DFT results

[WC] Ni2Nb (space group Immm, orthorhombic): density of states within about 0.4 eV of the Fermi level = 0.747 states/eV per atom
[r2SCAN meta-GGA] Ga4ScHf (space group Pmmm, orthorhombic), superlattice with 1/1 periodicity: density of states within about 0.4 eV of the Fermi level = 0.293 states/eV per atom
[HSE06 hybrid DFT] LiMgYAg (space group F-43m), 1 + 1 superlattice: density of states within about 0.4 eV of the Fermi level = 0.752 states/eV per atom
[GGA-PBEsol] AgPtRh (space group P2/c, monoclinic), superlattice with 2/2 periodicity: density of states within about 0.4 eV of the Fermi level = 1.165 states/eV per atom, shear modulus (Hill average) = 77.53 GPa, Young's modulus (Hill average) = 207.9 GPa, Poisson's ratio (Hill average) = 0.341, longitudinal speed of sound in a polycrystal = 4.620 km/s, transverse speed of sound in a polycrystal = 2.272 km/s
[r2SCAN meta-GGA] Ni3CoFe (space group R3m, rhombohedral): density of states within about 0.4 eV of the Fermi level = 0.901 states/eV per atom, spin polarisation near the Fermi level = -70.26 %, largest spin moment on one atom = 2.797 μB
[mBEEF] MnFeNi4Ga2 (space group P4/mmm): density of states within about 0.4 eV of the Fermi level = 0.424 states/eV per atom, spin polarisation near the Fermi level = -17.82 %, largest spin moment on one atom = 3.669 μB
[vdW-DF-cx] GaAlTa2Nb2 (space group P-3m1, trigonal), superlattice with 2/2 periodicity: density of states within about 0.4 eV of the Fermi level = 0.730 states/eV per atom
[DFT-LDA] PtAgB (space group P-6m2, hexagonal), superlattice with 2/2 periodicity: density of states within about 0.4 eV of the Fermi level = 0.300 states/eV per atom
[r2SCAN meta-GGA] MnAsTe2 (space group R-3m), 4 + 4 superlattice: density of states within about 0.4 eV of the Fermi level = 0.377 states/eV per atom, spin polarisation near the Fermi level = 19.85 %, largest spin moment on one atom = 4.327 μB
[GGA-PBEsol] Pt4Ti (space group R-3m, rhombohedral): density of states within about 0.4 eV of the Fermi level = 1.024 states/eV per atom
[GGA-PBEsol] NiZr4 (space group I4/m, tetragonal): density of states within about 0.4 eV of the Fermi level = 1.251 states/eV per atom
[r2SCAN meta-GGA] Ni2CoFe (space group P4/mmm, tetragonal): density of states within about 0.4 eV of the Fermi level = 0.583 states/eV per atom, spin polarisation near the Fermi level = -55.55 %, largest spin moment on one atom = 3.009 μB
[GGA-PBEsol] AuCuNi6 (space group P2/m, monoclinic), superlattice with 1/1 periodicity: density of states within about 0.4 eV of the Fermi level = 1.439 states/eV per atom, spin polarisation near the Fermi level = -54.31 %, largest spin moment on one atom = 0.545 μB
[r2SCAN meta-GGA] K2AgF5 (space group P4/mmm): density of states within about 0.4 eV of the Fermi level = 0.431 states/eV per atom
[r2SCAN meta-GGA] β-MoB2 (space group R-3m): density of states within about 0.4 eV of the Fermi level = 0.283 states/eV per atom
[TASK] GaMgYLa (space group P4mm, tetragonal): density of states within about 0.4 eV of the Fermi level = 0.576 states/eV per atom